Formula & Space group & System & Method & Remark & Substitution energy [eV] \\
\hline
Mg2Sc2Ir4B & I4/mmm & N substituting for B, 1 in 4 & PBEsol & - & 1.4 \\
Ti-V compound Ti$_{5}$V$_{7}$ & P$\bar{3}$m1, trigonal & Zr dopant on a Ti site (next to 6 V), site fraction 1/15 & SG4 & doubtful: it includes the strain energy of another functional's geometry & 0.2 \\
Ni-Ag-In compound Ni$_{4}$AgIn & F$\bar{4}$3m, cubic & Pd dopant on an Ag site, site fraction 1/4 & r²SCAN+SOC & not the ground state; doubtful & -0.7 \\
RuC$_{4}$O$_{4}$ & Ibam, orthorhombic & B dopant on a C site (site 1 of 2), site fraction 1/16 & rVV10 & - & -0.2 \\
WVS3Se & P3m1 & P substituting for S (site 1 of 6), 1 in 18 & rVV10 & - & 1.8 \\
HfZrMoZn & P4mm & Ti substituting for Zr, 1 in 8 & PET-OMAD-S (machine-learned potential) & - & 0.1 \\
Nb5Ge3 & Fmmm & Be substituting for Ge (10-fold site), 1 in 12 & r²SCAN & - & 1.3 \\
ZrS & P4/nmm & Au substituting for Zr, 1 in 16 & HSE06 & doubtful: the cell isn't fully relaxed & 2.5 \\
CuGe$_{3}$As$_{4}$ & Pmn2$_{1}$, orthorhombic & Sb dopant on an As site (site 1 of 3), site fraction 1/16 & HSE06 & - & 0.4 \\
ScGe2 & C2/c & Al substituting for Ge (site 2 of 3), 1 in 32 & r²SCAN & - & 0.2 \\
Ba-Ca-Zn-Ga compound BaCaZn$_{2}$Ga$_{2}$ & P$\bar{3}$m1, trigonal & Al dopant on a Ga site, site fraction 1/8 & PET-MAD-S 1.6 (machine-learned potential) & - & 0.5 \\
B2 InRh & - & Mn dopant on a Rh site, site fraction 1/16 & vdW-DF & doubtful: it includes the strain energy of another functional's geometry & 1.8 \\
MgCd$_{3}$Te$_{4}$ (magnesium cadmium telluride) & Amm2, orthorhombic & Bi dopant on a Te site (next to 2 Cd and 2 Mg), site fraction 1/16 & PBEsol & - & 2.2 \\
RhCoAl2 & Fm-3m & Ga substituting for Co, 1 in 8 & HSE06 & - & 2.4 \\
RhSbS$_{3}$ & - & Ni dopant on a Rh site in a sheet, site fraction 1/8 & optPBE-vdW & doubtful: it includes the strain energy of another functional's geometry & 0.6 \\
chalcopyrite GaAgSe$_{2}$ & - & Cu dopant on a Ga site, site fraction 1/8 & PET-OMat-S+D3(BJ) (machine-learned potential) & - & 1.9 \\
Au-Al compound AuAl$_{7}$ & Fm$\bar{3}$m, cubic & Zn dopant on an Al site (next to 12 Al), site fraction 1/56 & PBEsol & - & 0.2 \\
Ba-Au-Sn compound BaAuSn$_{3}$ & I4mm, tetragonal & Pd dopant on an Au site, site fraction 1/5 & r²SCAN & doubtful & -0.7 \\
delta′-NbN & - & Si dopant on a Nb site, site fraction 1/18 & r²SCAN & - & 4.7 \\
BaTaSe$_{3}$ (barium tantalum selenide) & P6$_{3}$/mmc, hexagonal & K dopant on a Ba site, site fraction 1/6 & PBEsol & - & 1.6 \\
ZrTi$_{5}$C$_{6}$ (zirconium titanium carbide) & P$\bar{3}$m1, trigonal & B dopant on a C site (site 1 of 3), site fraction 1/24 & r²SCAN & - & 1.4 \\
Sn2Te3 & R-3m & Se substituting for Te (3-fold site), 1 in 21 & HSE06 & doubtful: it includes the strain energy of another functional's geometry & -0.2 \\
Sc$_{6}$SnSe$_{5}$ (scandium tin selenide) & C2/m, monoclinic & In dopant on a Sc site (site 1 of 2), site fraction 1/24 & PET-OMat-S (machine-learned potential) & - & 2.5 \\
La2CoPd3Ge4 & P4mm & Y substituting for La (18-fold site), 1 in 8 & MACE-MPA-0 (machine-learned potential) & - & 0.2 \\